First-principles data

## vanadium(II) sulfide(11-20) surface (space group P-6m2, #187), 6.2 Å slab
r²SCAN results
remark: doubtful
magnetization M: 0.43 μB per atom

## Mn2 Ni1 Pt6(010) surface (space group Fmmm, #69), 11.3 Å slab
r²SCAN results
remark: not the ground state
magnetization M: 1.16 μB per atom

## Co2 La3 Ni4(010) surface (space group C2/m, #12), 4.0 Å slab
PBEsol results
magnetization M: 0.27 μB per atom

## Cu1 Nb1 Pt1, slab model of the (11-20) surface, thickness ≈ 9 Å, Mn substituted for the outermost Cu
HSE06 results
magnetization M: 0.49 μB per atom

## Hf2MnFe3 (space group R-3m)
HISS results
magnetization M: 1.23 μB per atom

## Fe4 Ni7 Pd1(001) surface (space group P-1, #2), 12.3 Å slab
r²SCAN results
magnetization M: 1.47 μB per atom

## Ni4Cu3 (space group I4/mmm), (100) surface, 4.9 Å film
HSE06 results
magnetization M: 0.55 μB per atom

## Cr1 Fe1 O6 Sr4 (space group C2/m, #12)
HSE06 results
remark: not the ground state; doubtful: the run may have ended in a false, metastable or unconverged electronic or spin state
magnetization M: 0.50 μB per atom